Calculated properties

Within RPBE on rescaled r2SCAN geometries, the bound vacancy–oxygen pair in Ti (titanium) (P6₃/mmc) (vacancies in thermal equilibrium, O₂ partial pressure of 1 bar, neglecting compound formation) (remark: not checked against measurements; a site further from the vacancy may bind it more; beyond the dilute limit, so only a formal value) is found to have a common logarithm of the equilibrium O-to-host atom ratio in solid solution at 100 °C of 37.3, a common logarithm of the equilibrium O-to-host atom ratio in solid solution at 400 °C of 18.9 and a common logarithm of the equilibrium O-to-host atom ratio in solid solution at 800 °C of 10.5.